First-principles data

compound; space group; system; theory; remark; result
tetragonal sodium cadmium oxide (NaCd7O8); P4/mmm; widely separated impurity pair; DFT-r2SCAN; -; "near-Fermi-level density of states (DOS, window half-width ≈ 0.4 eV) 0.515 states/eV per atom; pair binding energy (negative = bound) 0.264 eV"
trigonal Hf2NbS3Te3; P3m1; Bi replacing Te (site 2 of 3), 1-in-12 replacement; OFR2; doubtful: it includes the strain energy of another functional's geometry; substitution energy E_sub 1.35 eV